Compound  Symmetry  Case  Theory  Result
rhombohedral Zr$_{3}$TaC$_{2}$N$_{2}$  R$\bar{3}$m, No. 166  (0001) biaxial strain, ε$_{∥}$ = +2%, ε$_{⊥}$ = 0  PET-OMat-S (machine-learned potential)  elastic strain energy 16.71 meV/atom; mean in-plane stress σ$_{∥}$ (positive = tensile) 10.65 GPa
rhombohedral CrAl$_{2}$Mo$_{2}$C$_{5}$  R3m, No. 160  -  SevenNet-0 (machine-learned potential)  min. optical phonon freq. at Γ (imag. as negative) -44.39 cm⁻¹
triclinic C$_{22}$H$_{2}$F$_{10}$O$_{2}$Se$_{3}$  P$\bar{1}$, No. 2  -  HISS  calculated lowest direct bandgap 2.475 eV
tetragonal Fe$_{4}$Pt  I4/m, No. 87  -  WC  net magnetic moment μ 2.18 Bohr magnetons per atom